* SiGe2N4 (space group Imma): DFT (PBE) mixing enthalpy with respect to Fd-3m Si3N4 and Fd-3m Ge3N4 -5.269 meV/atom
* γ-Si2GeN4: MS2 (remark: doubtful: it includes the strain energy of another functional's geometry) mixing enthalpy with respect to Fd-3m Si3N4 and Fd-3m Ge3N4 -42.22 meV/atom